DFT results

| Formula | Space group | Theory | Result |
|---|---|---|---|
| SrAlSn | #187 | PET-OMat-S (machine-learned potential) | Hill shear modulus 27.03 GPa; aggregate Young's modulus Y (VRH) 66.67 GPa; single-crystal elastic constant C11 106.6 GPa; single-crystal elastic constant C12 52.32 GPa; single-crystal elastic constant C13 6.62 GPa; single-crystal elastic constant C33 62.05 GPa |
| Pb₃SnSe₄ | #65 | r2SCAN meta-GGA | Hill shear modulus 30.11 GPa; aggregate Young's modulus Y (VRH) 75.67 GPa; Poisson's ratio νH in the Hill approximation 0.256; longitudinal wave velocity of the polycrystalline aggregate 3.485 km s⁻¹; transverse elastic wave velocity in the polycrystal 1.994 km s⁻¹ |
| WRh₅ | #189 | PET-OMAD-S (machine-learned potential) | Hill shear modulus 130.0 GPa; aggregate Young's modulus Y (VRH) 341.4 GPa; single-crystal elastic constant C11 478.5 GPa; single-crystal elastic constant C12 209.1 GPa; single-crystal elastic constant C13 213.2 GPa; single-crystal elastic constant C33 510.0 GPa |
| Ti₂ZrMo₂ | #166 | MACE-MPA-0 (machine-learned potential) | Hill shear modulus 47.39 GPa; aggregate Young's modulus Y (VRH) 128.2 GPa; single-crystal elastic constant C11 203.1 GPa; single-crystal elastic constant C12 111.1 GPa; single-crystal elastic constant C13 119.5 GPa; single-crystal elastic constant C33 203.7 GPa |
| Sn3Ge2Si3 | P3m1 | HSE06 hybrid DFT | Hill shear modulus 36.26 GPa; aggregate Young's modulus Y (VRH) 91.09 GPa; single-crystal elastic constant C11 105.2 GPa; single-crystal elastic constant C12 41.53 GPa; single-crystal elastic constant C13 29.98 GPa; single-crystal elastic constant C33 149.8 GPa |
| Mg2Zn3Se3S2 | Cm | MACE-MPA-0+D3(BJ) (machine-learned potential) | Hill shear modulus 22.77 GPa; aggregate Young's modulus Y (VRH) 60.91 GPa; maximum phonon frequency at Γ (simulation cell) 346.0 cm⁻¹; Poisson's ratio νH in the Hill approximation 0.337; longitudinal wave velocity of the polycrystalline aggregate 4.817 km s⁻¹; transverse elastic wave velocity in the polycrystal 2.386 km s⁻¹ |
| Sc₄MgAg | #123 | MACE-MPA-0 (machine-learned potential) | Hill shear modulus 24.99 GPa; aggregate Young's modulus Y (VRH) 64.19 GPa; single-crystal elastic constant C11 80.23 GPa; single-crystal elastic constant C12 21.81 GPa; single-crystal elastic constant C13 45.24 GPa; single-crystal elastic constant C33 61.86 GPa |
| Mg₃ZnGe₂O₈ | #166 | GGA-PBEsol | Hill shear modulus 91.30 GPa; aggregate Young's modulus Y (VRH) 232.7 GPa; single-crystal elastic constant C11 302.9 GPa; single-crystal elastic constant C12 114.8 GPa; single-crystal elastic constant C13 100.0 GPa |
| ScZrO | #129 | SevenNet-0 (machine-learned potential) | Hill shear modulus 31.37 GPa; aggregate Young's modulus Y (VRH) 86.99 GPa; single-crystal elastic constant C11 154.3 GPa; single-crystal elastic constant C12 118.3 GPa; single-crystal elastic constant C13 117.4 GPa; single-crystal elastic constant C33 138.2 GPa |
| AlB₄N₅ | #119 | GFN1-xTB (tight binding) | Hill shear modulus 222.4 GPa; aggregate Young's modulus Y (VRH) 534.2 GPa; single-crystal elastic constant C11 669.8 GPa; single-crystal elastic constant C12 65.28 GPa; single-crystal elastic constant C13 165.0 GPa |
| CaRhAl | #189 | PET-MAD-S 1.6 (machine-learned potential) | Hill shear modulus 43.13 GPa; aggregate Young's modulus Y (VRH) 111.0 GPa; single-crystal elastic constant C11 133.4 GPa; single-crystal elastic constant C12 58.11 GPa; single-crystal elastic constant C13 63.68 GPa; single-crystal elastic constant C33 141.6 GPa |
| HfPdCuIn | #216 | PET-OMAD-S (machine-learned potential) | Hill shear modulus 42.29 GPa; aggregate Young's modulus Y (VRH) 115.1 GPa; single-crystal elastic constant C11 163.9 GPa; single-crystal elastic constant C12 125.2 GPa; single-crystal elastic constant C44 70.85 GPa; Poisson's ratio νH in the Hill approximation 0.361 |